DFT results

With PBE+D3(BJ), we obtain for ordered MoSe₁.₂₅Te₀.₇₅ (space group Pm, #6) an enthalpy of formation of -0.51 eV/atom.
Calculations on CuAg₂Co (space group R3m, #160) (-2% strain applied along the [0001] axis) with LDA yield a volume of 13.4 Å³/atom.